DFT (LDA) run on Mn2RhB2 (space group Cmmm), +3% shear strain between [010] and [001] finished: net moment = 0.96 μB per atom
WC run on Fe5Ga (space group Cmmm, No. 65), (001) in-plane biaxial strain of +1.6%, no out-of-plane cell relaxation finished: net moment = 1.92 μB per atom
DFT-PBEsol run on Mg2MoO8Sc2W (space group C2/m, No. 12), at 5 gigapascals (remark: not the ground state) finished: net moment = 0.00 μB per atom
DFT-HSE06 run on GaGdIr3Y (space group R3m, No. 160), at 4 gigapascals finished: net moment = 1.18 μB per atom
DFT-HSE06 run on CaMn2Sn2 (space group I4/mmm) finished: net moment = 0.00 μB per atom
optB88-vdW run on Mn2MoPt (space group P4/mmm, No. 123) (remark: doubtful) finished: net moment = 0.48 μB per atom
DFT-PBEsol run on iron tetranitride (space group P-1, No. 2), -2% (001) biaxial strain finished: net moment = 0.03 μB per atom
DFT-HSE06 run on titanium phosphide (space group P-6m2, No. 187) finished: net moment = 0.45 μB per atom
MS-PBEl run on GaIr2V (space group Fm-3m, No. 225) finished: net moment = 0.49 μB per atom
WC run on LiNaNi2O4 (space group P-1, No. 2) (remark: doubtful) finished: net moment = 0.25 μB per atom
PBEsol+SOC run on Nb3Co2In3 (space group P-62m) finished: net moment = 0.24 μB per atom
r2SCAN+rVV10 run on Fe5Ru (space group C2/m) finished: net moment = 2.33 μB per atom
DFT-r2SCAN run on AgAlCo2 (space group P3m1, No. 156), +2% uniaxial deformation along [1-100] finished: net moment = 0.91 μB per atom
mBEEF run on Cu3Au-type Mn3Pt finished: net moment = 3.17 μB per atom
DFT-r2SCAN run on VMnIn2 (space group F-43m) finished: net moment = 1.84 μB per atom
DFT (LDA) run on FeIn (space group Pm-3m) finished: net moment = 0.82 μB per atom
WC run on CuGeF6 (space group P-1), -1.5% biaxial strain in the (001) plane finished: net moment = 0.12 μB per atom
rSCAN run on CuInNbNi (space group F-43m, No. 216), in the HfNiCuIn lattice finished: net moment = 0.00 μB per atom
HSE12 run on AsCuMn (space group P4/nmm, No. 129) (remark: not the ground state; doubtful: it relaxed to a cell whose proportions differ from the given one's by over 8%) finished: net moment = 1.64 μB per atom
DFT-PBEsol run on N5Ta2Ti3 (space group P-6m2, No. 187), in the Ta2W3N5 lattice (remark: doubtful: two programs disagree under PBEsol) finished: net moment = 0.15 μB per atom
DFT-HSE06 run on Ag8Re (space group I4/mmm, No. 139) finished: net moment = 0.39 μB per atom
optB88-vdW run on Cu3Au-type MnNi3, -0.8% (001) biaxial strain finished: net moment = 1.17 μB per atom [experiment: unstrained Ni0.75Mn0.25 (Pm-3m): saturation moment per atom 1.02 μB (atomically ordered)]
WC run on Cr2RhAu5 (space group I4/mmm) finished: net moment = 1.01 μB per atom
EV93 run on GeMn3 (space group I4/mmm, No. 139), -0.5% (100) biaxial strain (remark: not the ground state) finished: net moment = 1.24 μB per atom [experiment: unstrained GeMn3 (D0_22, I4/mmm): saturation moment per atom 0.23 μB (298 K, composition Mn3.4Ge)]
DFT-HSE06 run on CrNi2 (space group P63/mmc) (remark: doubtful: the cell isn't fully relaxed) finished: net moment = 1.67 μB per atom
WC run on Mn2PtW (space group P4/mmm, No. 123), +1.6% [110] uniaxial strain, lateral dimensions fixed finished: net moment = 0.53 μB per atom
DFT-PBEsol run on CoMn3Ni4 (space group P4/mmm, No. 123), +2.4% [110] uniaxial strain, lateral dimensions fixed (remark: not the ground state) finished: net moment = 1.02 μB per atom
optB88-vdW run on MnRhTe (space group F-43m, No. 216) finished: net moment = 1.34 μB per atom
rVV10 run on F6O2Rh (space group P-1, No. 2), at 8 gigapascals finished: net moment = 0.11 μB per atom
optB86b-vdW run on GaMnPd2 (space group Fm-3m, No. 225) finished: net moment = 1.01 μB per atom
BEEF-vdW run on GaPtV (space group P-62m, No. 189) finished: net moment = 0.22 μB per atom
DFT (LDA) run on TiFeNiAl (space group F-43m), +1.5% biaxial strain in the (001) plane finished: net moment = 0.00 μB per atom